Computed values

- gas-phase ligand exchange PtH(CH3)2Cp + AlH3 → PtH2(CH3)Cp + AlH2(CH3): transition-state theory with Eckart tunneling on ωB97M-V//ωB97X-D3(BJ) (remark: not checked against measurements) log₁₀ reaction probability per collision (100 °C, high-pressure limit) -10.0, log₁₀ reaction probability per collision (200 °C, high-pressure limit) -8.9, log₁₀ reaction probability per collision (300 °C, high-pressure limit) -8.2, log₁₀ reaction probability per collision (400 °C, high-pressure limit) -7.6